{"compound": "CoPtO2", "space_group": "R-3m", "method": "hybrid DFT (HSE06)", "remark": "not checked against measurements", "ρ₀λ product along a (constant mean free path approximation) [×10⁻¹⁶ Ω m²]": 15.2, "(ρ₀λ)_c, constant mean free path [×10⁻¹⁶ Ω m²]": 12600, "direction-averaged ρ₀λ product (constant mean free path approximation) [×10⁻¹⁶ Ω m²]": 22.8}
{"compound": "a shorted capacitor of tetragonal (P4mm) PbZr0.5Ti0.5O3 (001) between Cr(001) electrodes", "system": "17 cation planes thick, ending in (Zr,Ti)O2, ordered alloy, bcc Cr strained to fit the film, abrupt single-domain model, planes counted from the interface that the polarization points away from", "method": "r2SCAN+rVV10", "remark": "not checked against measurements", "cation ⟨q_Bader⟩ in cation layer 7 [e]": 2.46, "cation ⟨q_Bader⟩ in cation layer 8 [e]": 1.40, "cation ⟨q_Bader⟩ in cation layer 9 [e]": 2.46, "cation ⟨q_Bader⟩ in cation layer 10 [e]": 1.40, "cation ⟨q_Bader⟩ in cation layer 11 [e]": 2.46, "cation ⟨q_Bader⟩ in cation layer 12 [e]": 1.40}
{"compound": "aqueous Al-As scission with HCl as the etching species (AlCl2(H2O)-AsH2 cluster for AlAs)", "system": "3 additional explicit water molecules, 1 M preassociated etchant, incoming ligand binds to the metal first", "method": "r2SCAN-D4/SMD//B3LYP-D4", "remark": "this method missed its lab check; the vibrations don't confirm a saddle; includes the metal's uptake of water; the metal may hold too few waters", "Gibbs free energy of TS3 (Al-As bond cleavage) relative to the separated reactants at 25 °C [kJ/mol]": -47.1}
{"compound": "anatase TiO2", "system": "point defect Ge_Ti, overall spin moment 1 μB when the defect charge is +1, 0 μB when it is 0", "method": "DD-r2SCAN + one-dimensional multiphonon theory with HSE06 coupling", "remark": "the host also self-traps holes; from an extrapolated curve; such values missed their lab check badly, and real capture can be far faster", "σp (direct multiphonon, 300 K, q = 0) [cm²]": 1.2e-14}